In3AlGa2N6 in P31m, +3% uniaxial strain along [0001] / MACE-MPA-0 (machine-learned potential) / cell volume per atom: 13.8 Å3/atom
orthorhombic ordered TaAs0.5P0.5 in Imm2, +1% uniaxial strain along [010], other dimensions held / GGA-PBE / avg. NN distance r_NN: 2.569 Å / minimum distance from Ta to its nearest neighbors: 2.537 Å / distance from Ta to its farthest first-shell neighbor: 2.636 Å
baddeleyite TiO2 / HSE03 / calculated band gap E_g: 3.42 eV [measured: TiO2 (phase not stated): band gap = 3.01 eV]
monoclinic ordered ZnS0.25Se0.375Te0.375 in Pm, -1.5% biaxial strain in the (001) plane / Stillinger-Weber (force field) / ΔE vs. the undeformed cell: 6.182 meV per atom / direction-averaged in-plane stress σ_ip (positive for tension): -2.798 GPa